## Ca2Mg3La (P4/mmm), neutral Mg-on-La antisite, 72-atom cell
GGA-PBEsol results
density of states within about 0.4 eV of the Fermi level: 0.921 states/eV per atom

## SnMgPAs (Cc, #9)
HSE results
lattice constant a: 8.469 Å
lattice constant b: 8.470 Å
lattice constant c: 7.191 Å
density: 3.949 g/cm³
mean distance to the nearest neighbour: 2.546 Å
β of the conventional cell: 125.7 °

## CeRh2Ge2 (I4/mmm), (100) surface, 4.1 Å film
HISS results
remark: doubtful
work function: 4.33 eV

## AlInHg2Cl4 (Cm, #8), neutral In vacancy (VIn), supercell of 32 atoms
HSE results
calculated widest gap near the Fermi level: 1.523 eV
calculated gap between filled and empty levels: 0.000 eV

## rock-salt BaO (Fm-3m)
rSCAN results
remark: doubtful: it includes the strain energy of another functional's geometry
energy of formation: -2.69 eV/atom
lab value: formation enthalpy = -133 kcal/mol, or -2.88 eV/atom (298 K)

## LaCaSe2 (P4/mmm, #123)
rSCAN results
density of states within about 0.4 eV of the Fermi level: 0.348 states/eV per atom

## Sc3Rh4Zn (R-3m), (10-10) surface, 3.8 Å film
HSE results
density of states within about 0.2 eV of the Fermi level: 0.359 states/eV per atom

## Ni5Pt2Fe2Mn (P4/mmm, #123)
r²SCAN results
density of states within about 0.4 eV of the Fermi level: 0.904 states/eV per atom
spin polarisation near the Fermi level: -55.32 %
largest spin moment on one atom: 3.775 μB